First-principles data

revPBE gives Ta3Ga (Cmmm) (on the lattice of V3Ga) an electronic density of states near the Fermi level (within about 0.2 eV) of 0.674 states/eV per atom and a Fermi velocity averaged over the Fermi surface of 5.676 10⁵ m/s.

MACE-MPA-0 (machine-learned potential) predicts that CoVSi2 (P21) has a Voigt–Reuss–Hill shear modulus of 89.87 GPa and a VRH Young's modulus of 232.8 GPa.

Experimentally, SbSI (phase not stated) has a smallest direct gap of 2.03 eV (thermoabsorption). GW (G₀W₀@PBE) gives SbSI (P21/m) a computed direct band gap of 2.193 eV.

PET-OMAD-S (machine-learned potential) gives Zr6C5 (zirconium carbide) (C2/m, #12) (remark: without LO-TO splitting) a maximum zone-center phonon frequency (no LO-TO splitting) of 633 1/cm.

r2SCAN meta-GGA gives K3Cd2Cl7 (potassium cadmium chloride) (I4/mmm, #139) a computed energy band gap of 3.12 eV.

MACE-MPA-0 (machine-learned potential) predicts that Cu2OSe (P3m1, #156) (remark: without LO-TO splitting) has a maximum zone-center phonon frequency (no LO-TO splitting) of 428 1/cm.

DFT (PBEsol) predicts that intermetallic CoAl (P-6m2, #187) has a mean atomic volume of 11.9 Å³ per atom.

As measured, ScN (Fm-3m) has a formation enthalpy of -284.5 kJ/mol, or -1.474 eV/atom (single crystal, 298 K). DFT-LDA predicts that B1 ScN has an E_f of -2.36 eV/atom.

As measured, SiO2 (amorphous) has an electron mass of 0.5 m_e (film, tunnelling effective mass, thermally grown thin oxide, Fowler-Nordheim tunnelling). DFT-LDA gives SiO2 (P6222) (+1.5% uniaxial strain along [1-100]) a m_e* of 0.53 m_e.

DFT (PBE) predicts that a sheet of GeCrTe3 (under an in-plane biaxial strain of +2%) has a maximum site-projected spin moment of 2.880 μB, a strain energy E_s of 6.459 meV atom⁻¹ and a mean in-plane 2D stress (positive = tensile) of 1.317 N/m.

DFT (PBEsol) predicts that intermetallic YScFe4 (F-43m, #216) (biaxially strained by -1% in the (001) plane) has a net spin moment of 0.88 μB per atom.

DFT-LDA gives L10 PdPt a mean atomic volume of 14.5 Å³ per atom.